Computed values

With r2SCAN+rVV10 with HSE06 band edges, we obtain for CuPd (110) bonded to SiO2 (111) (α-cristobalite structure) a Schottky barrier Φ_n of 2.97 eV.
Calculations on a Ti3B4 (001) [Immm] contact on Bi12SiO20 (100) [I23] with r2SCAN+rVV10 with HSE06 band edges (remark: this method failed a lab check: a barrier's change between two metals on one substrate) yield a Schottky barrier Φ_n of 0.01 eV.
With r2SCAN with HSE06 band edges, we obtain for Ca on CdZnTe2 (001) (remark: this method failed a lab check: a barrier's change between two contacts on one III–V crystal; this method failed a lab check: a barrier's change between two nitrides or other such compounds on Si or Ge) a Schottky barrier Φ_n of -0.09 eV.
Calculations on a NbAs (001) [I41md] contact on Al5C3N (0001) [P63/mmc] with r2SCAN+rVV10 with HSE06 band edges (remark: this method failed a lab check: a barrier's change between two metals on one substrate) yield a Schottky barrier Φ_n of 1.61 eV and a Schottky barrier Φ_p of 0.69 eV.
With r2SCAN+rVV10 with HSE06 band edges, we obtain for the Pt3Sn (111)/ML BiOBr junction (remark: this method failed a lab check: a barrier's change between two contacts, against spectra) a Schottky barrier Φ_n of -0.002 eV.
With r2SCAN with hybrid band edges, we obtain for an amorphous Nb0.6Hf0.4O2.3 gate dielectric on Si (remark: a learned potential made the glass; this method failed its lab check) a conduction band offset (CBO, Nb0.6Hf0.4O2.3 relative to Si) of 0.20 eV.
Calculations on La on CdZnTe2(001) with r2SCAN with HSE06 band edges (remark: this method failed a lab check: a barrier's change between two contacts on one III–V crystal; this method failed a lab check: a barrier's change between two nitrides or other such compounds on Si or Ge) yield a Schottky barrier Φ_n of -0.18 eV and a Schottky barrier Φ_p of 1.66 eV.
With r2SCAN+rVV10 with HSE06 band edges, we obtain for Pnnm NiSb2(010) on Fddd BaAu2P4(001) (remark: this method failed a lab check: a barrier's change between two metals on one substrate) a Schottky barrier Φ_n of 0.51 eV and a Schottky barrier Φ_p of 0.24 eV.
Calculations on a NbAu2 (10-10) [P6/mmm] contact on PbBr2 (001) [Pnma] with r2SCAN+rVV10 with HSE06 band edges (remark: this method failed a lab check: a barrier's change between two metals on one substrate) yield a Schottky barrier Φ_n of 0.39 eV.
Calculations on Nb3Ge on CdZnTe2(110) with r2SCAN with HSE06 band edges (remark: this method failed its lab check) yield a Schottky barrier Φ_n of 0.66 eV and a Schottky barrier Φ_p of 0.81 eV.
With r2SCAN with hybrid band edges, we obtain for an amorphous Al0.9Si0.1N1.03 gate dielectric on InAlAs2 (remark: a learned potential made the glass; this method failed its lab check) a conduction band offset (CBO, Al0.9Si0.1N1.03 relative to InAlAs2) of 1.183 eV.
Calculations on Tm on InAlP2 (001) with r2SCAN with HSE06 band edges (remark: this method failed a lab check: a barrier's change between two contacts on one III–V crystal; this method failed a lab check: a barrier's change between two nitrides or other such compounds on Si or Ge; 4f levels left out) yield a Schottky barrier Φ_n of 0.49 eV and a Schottky barrier Φ_p of 1.75 eV.